DFT results

With r2SCAN shifted to the HSE06 gap, we obtain for Ca4LuO(BO3)3 (Cm) an onset of direct absorption at 1 per μm of 6.72 eV, a computed onset above band gap of 0.48 eV, an onset of direct absorption at 10 per μm of 7.61 eV, a direct absorption at 589 nm of 0.00 per μm and an efficiency of an ideal solar cell 0.5 μm thick by direct absorption of 0.0 %. Calculations on vlodavetsite (Ca2Al(SO4)2ClF2·4H2O) with r2SCAN shifted to the HSE06 gap yield an onset of direct absorption at 1 per μm of 7.42 eV, a computed onset above band gap of 0.15 eV, an onset of direct absorption at 10 per μm of 8.59 eV, a direct absorption at 589 nm of 0.00 per μm and an efficiency of an ideal solar cell 0.5 μm thick by direct absorption of 0.0 %. Calculations on KCu3P3O8F6 (C2/c) with r2SCAN shifted to the HSE06 gap yield an onset of direct absorption at 1 per μm of 4.50 eV, a computed onset above band gap of 0.23 eV, an onset of direct absorption at 10 per μm of 4.85 eV, a direct absorption at 589 nm of 0.00 per μm and an efficiency of an ideal solar cell 0.5 μm thick by direct absorption of 0.0 %. Calculations on NpCl2F2 (P-1) with r2SCAN+rVV10 shifted to the HSE06 gap yield an onset of direct absorption at 1 per μm of 3.35 eV, a computed onset above band gap of 0.05 eV, an onset of direct absorption at 10 per μm of 4.68 eV, a direct absorption at 589 nm of 0.00 per μm and an efficiency of an ideal solar cell 0.5 μm thick by direct absorption of 1.3 %. Calculations on HgUBr6 (P-1) with r2SCAN+U shifted to the HSE06 gap yield an onset of direct absorption at 1 per μm of 2.89 eV, a computed onset above band gap of 0.08 eV, an onset of direct absorption at 10 per μm of 3.20 eV, a direct absorption at 589 nm of 0.00 per μm and an efficiency of an ideal solar cell 0.5 μm thick by direct absorption of 5.2 %. With r2SCAN+rVV10 shifted to the HSE06 gap, we obtain for PdC10N2H10I2 (C2/m) an onset of direct absorption at 1 per μm of 2.98 eV, a computed onset above band gap of 0.13 eV, an onset of direct absorption at 10 per μm of 3.05 eV, a direct absorption at 589 nm of 0.00 per μm and an efficiency of an ideal solar cell 0.5 μm thick by direct absorption of 4.5 %. Calculations on C15H13F (Cc) with r2SCAN+rVV10 shifted to the HSE06 gap yield an onset of direct absorption at 1 per μm of 4.25 eV, a computed onset above band gap of 0.02 eV, an onset of direct absorption at 10 per μm of 4.32 eV, a direct absorption at 589 nm of 0.00 per μm and an efficiency of an ideal solar cell 0.5 μm thick by direct absorption of 0.0 %. Calculations on CaAl2O4 (P21) with r2SCAN shifted to the HSE06 gap yield an onset of direct absorption at 1 per μm of 6.58 eV, a computed onset above band gap of 0.57 eV, an onset of direct absorption at 10 per μm of 7.25 eV, a direct absorption at 589 nm of 0.00 per μm and an efficiency of an ideal solar cell 0.5 μm thick by direct absorption of 0.0 %. Calculations on Rb2KMg2F7 (I4/mmm) with r2SCAN shifted to the HSE06 gap yield an onset of direct absorption at 1 per μm of 9.03 eV, a computed onset above band gap of 0.20 eV, an onset of direct absorption at 10 per μm of 10.37 eV, a direct absorption at 589 nm of 0.00 per μm and an efficiency of an ideal solar cell 0.5 μm thick by direct absorption of 0.0 %. With r2SCAN shifted to the HSE06 gap, we obtain for Pr4O4(PO4)Cl (Pmn21) (remark: 4f levels left out) an onset of direct absorption at 1 per μm of 6.32 eV, a computed onset above band gap of 0.28 eV, an onset of direct absorption at 10 per μm of 6.60 eV, a direct absorption at 589 nm of 0.00 per μm and an efficiency of an ideal solar cell 0.5 μm thick by direct absorption of 0.0 %. With r2SCAN+rVV10 shifted to the HSE06 gap, we obtain for MgMnSe2 (P-4m2) an onset of direct absorption at 1 per μm of 3.55 eV, a computed onset above band gap of 0.04 eV, an onset of direct absorption at 10 per μm of 3.86 eV, a direct absorption at 589 nm of 0.00 per μm and an efficiency of an ideal solar cell 0.5 μm thick by direct absorption of 1.1 %. Calculations on PbSn(PO4)2 (P21/c) with r2SCAN shifted to the HSE06 gap yield an onset of direct absorption at 1 per μm of 5.96 eV, a computed onset above band gap of 0.26 eV, an onset of direct absorption at 10 per μm of 6.27 eV, a direct absorption at 589 nm of 0.00 per μm and an efficiency of an ideal solar cell 0.5 μm thick by direct absorption of 0.0 %. Calculations on Pa2NpO7 (R-3m) with r2SCAN shifted to the HSE06 gap yield an onset of direct absorption at 1 per μm of 3.26 eV, a computed onset above band gap of 0.09 eV, an onset of direct absorption at 10 per μm of 3.49 eV, a direct absorption at 589 nm of 0.00 per μm and an efficiency of an ideal solar cell 0.5 μm thick by direct absorption of 2.5 %. Calculations on C20H30Br2Th (Fmm2) with r2SCAN+rVV10 shifted to the HSE06 gap yield an onset of direct absorption at 1 per μm of 4.03 eV, a computed onset above band gap of 0.00 eV, an onset of direct absorption at 10 per μm of 4.10 eV, a direct absorption at 589 nm of 0.00 per μm and an efficiency of an ideal solar cell 0.5 μm thick by direct absorption of 0.0 %. Calculations on Pr3NbO7 (Cmcm) with r2SCAN shifted to the HSE06 gap (remark: 4f levels left out) yield an onset of direct absorption at 1 per μm of 4.65 eV, a computed onset above band gap of 0.36 eV, an onset of direct absorption at 10 per μm of 4.96 eV, a direct absorption at 589 nm of 0.00 per μm and an efficiency of an ideal solar cell 0.5 μm thick by direct absorption of 0.0 %. Calculations on C10H11F3O2S (P21) with r2SCAN+rVV10 shifted to the HSE06 gap yield an onset of direct absorption at 1 per μm of 4.70 eV, a computed onset above band gap of 0.03 eV, an onset of direct absorption at 10 per μm of 5.02 eV, a direct absorption at 589 nm of 0.00 per μm and an efficiency of an ideal solar cell 0.5 μm thick by direct absorption of 0.0 %.